At the r2SCAN with HSE06 band edges level, Mg on In's site in Bi2In4S9 (P-3c1) (site 4d at 1/3 2/3 0.32, in the growth that favours it most) (remark: further charges may be stable) shows a formation energy with Fermi level in mid gap of 0.11 eV.